Calculated properties

Q: What does r²SCAN give for Zn substituting for In (site 3 of 4) in In4Al3P3As4 (Cm) (1 in 12)?
A: The a is 7.100 angstrom, the cell parameter along the b axis is 4.099 angstrom, the c is 23.73 angstrom, the ⟨d⟩ from the doped site to its 4 NNs is 2.415 angstrom and the relative change in mean atomic volume is -1.242 %.